Crystal	Symmetry	System	Theory	Remark	Result
ScZnAlO4	R3m	-	PBEsol	-	hole effective mass (harmonic mean over directions) 1.056 m_e; polycrystalline shear modulus in the Voigt-Reuss-Hill approximation 32.13 GPa; Young's modulus (Voigt–Reuss–Hill average) 90.60 GPa; single-crystal elastic constant C11 234.0 GPa; single-crystal elastic constant C12 205.9 GPa
Al2 Ga4 S3 Se3	Cm	-	PBE+D3(BJ)	-	hole effective mass (harmonic mean over directions) 0.394 m_e
ordered Ge2Sn0.5Si0.5N4	Pm	-	PBE+D3(BJ)	doubtful	hole effective mass (harmonic mean over directions) 4.933 m_e
tin magnesium oxide (Sn3MgO4)	-	free-standing 2D crystal	PBEsol	-	hole effective mass (harmonic mean over directions) 8.552 m_e